Crystal  Space group  Theory  Result
tetragonal Sc-Rh-Sn compound ScRhSn₄  No. 140  r2SCAN meta-GGA  scandium 3d density of states at the Fermi energy per eV per scandium atom 0.36; rhodium 4d density of states at the Fermi energy per eV per rhodium atom 0.31; tin 5s density of states at the Fermi energy per eV per tin atom 0.031; tin 5p density of states at the Fermi energy per eV per tin atom 0.32
triclinic Cu₃OF₅  No. 2  r2SCAN meta-GGA  elastic stiffness C44 37.3 GPa; elastic stiffness C55 56.5 GPa; elastic stiffness C66 49.9 GPa; elastic stiffness C14 -3.3 GPa; elastic stiffness C15 10.7 GPa; elastic stiffness C16 15.9 GPa
monoclinic NH₄GdP₄O₁₂  No. 15  r2SCAN meta-GGA  principal component of the electric field gradient at the nitrogen site 0.42 ×10²¹ V/m²; η of the EFG at N 0.65; N NQCC (absolute value) 0.208 MHz; N NQR frequency ν_NQR (highest line) 0.190 MHz; principal component of the electric field gradient at the gadolinium site -4.73 ×10²¹ V/m²; η of the EFG at Gd 0.96
tetragonal Mn-Ni-Ir compound Mn₂NiIr  No. 119  r2SCAN meta-GGA  principal component of the electric field gradient at the nickel site -3.08 ×10²¹ V/m²; η of the EFG at Ni 0.49; Ni NQCC (absolute value) 12.1 MHz; Ni NQR frequency ν_NQR (highest line) 6.28 MHz
trigonal Ca-Pd-Au compound Ca₂PdAu₆  No. 164  r2SCAN meta-GGA  avg. Bader vol. (Ca) 13.8 Å³; avg. Bader vol. (Pd) 20.0 Å³; avg. Bader vol. (Au) 22.6 Å³
rhombohedral La₃EuZr₄O₁₄ (lanthanum europium zirconium oxide)  No. 166  r2SCAN meta-GGA  V/N 14.2 Å³/atom
ilmenite-type KSbO₃  -  r2SCAN + spin-orbit coupling  r2SCAN+SOC band gap 3.60 eV
hexagonal Y₄ZnN₃ (yttrium zinc nitride)  No. 194  r2SCAN meta-GGA  CIE 1976 lightness 54; CIE a* 1; CIELAB b* (+ yellow, − blue) -7; chroma C* 7